Sc2ZrPt2 [P4/mbm]; r2SCAN; real part of the relative permittivity at 633 nm -4.6; optical dielectric constant (imaginary part, 633 nm) 19